Task: estimate the rVV10 result for monoclinic GeTe2 [P21/c] (under an applied pressure of 6 GPa).
Answer: N(E) within ~0.4 eV of EF 0.364 states/eV per atom

Q: What does HSE06 give for hexagonal Sn2RhIrMg4 [P-6m2] (remark: doubtful: it includes the strain energy of another functional's geometry)?
A: The ΔEf is -0.5 eV per atom.

Q: What does HSE06 give for MgTiAuPt [F-43m]?
A: The N(E) within ~0.2 eV of EF is 0.564 states/eV per atom and the Fermi-surface average of vF is 5.670 10⁵ m/s.

Q: What does PBEsol give for orthorhombic BiY3O7 [Cmcm]?
A: The electron effective mass is 0.60 m_e.

Task: estimate the r2SCAN result for cubic Co7Rh [Fm-3m] (with the lattice vectors of RhCu7) (remark: without LO-TO splitting).
Answer: highest optical phonon frequency at Γ 266 cm^-1

Task: estimate the r2SCAN result for tetragonal Sc2ZnGeN4 [I-4].
Answer: lowest zone-center optical phonon frequency (negative if imaginary) 176.9 cm^-1

Task: estimate the r2SCAN result for orthorhombic CoIrMoW [Pmmm].
Answer: ΔEf -0.1 eV per atom

Q: What does r2SCAN give for tetragonal Zn4PbSeTe4 [I4/mmm]?
A: The N(E) within ~0.2 eV of EF is 0.362 states/eV per atom.